Crystal, Symmetry, System, Theory, Remark, Highest zone-center phonon frequency [cm-1]
Y2HfO5, C2/c, -, GGA-PBEsol, without LO-TO splitting, 705
Ni2Sn, Fd-3m, -, SevenNet-l3i5 (machine-learned potential), without LO-TO splitting, 336
B₄N₃P, Cm, -, GGA-PBEsol, without LO-TO splitting, 1057
Cu₆MoTi, P4/mmm, -, GGA-PBEsol, without LO-TO splitting, 287
AlRu₂Nb, Fm3̄m, -1.6% axial strain in the [001] direction, SevenNet-0 (machine-learned potential), without LO-TO splitting, 267
In₂AgNaS₄, I4̄, constrained to the NaAgGa₂S₄ lattice, HSE, without LO-TO splitting, 380
B₃PAsSb, Imm2, under an applied pressure of 3 GPa, GGA-PBEsol, without LO-TO splitting, 738
FePdAl2, P4/mmm, -, HSE, without LO-TO splitting, 453
Cu₅MoNbTi, P4/mmm, -, GGA-PBEsol, without LO-TO splitting, 270
MoTiCAs, P6̄m2, -, GGA-PBEsol, without LO-TO splitting, 641
ordered TaTiGe₀.₅Si₀.₅, P4mm, -, SevenNet-0 (machine-learned potential), without LO-TO splitting, 355
ordered Sc₀.₂₅Ga₀.₂₅Al₀.₅N, Cmmm, -0.75% axial strain in the [100] direction, HSE, without LO-TO splitting, 776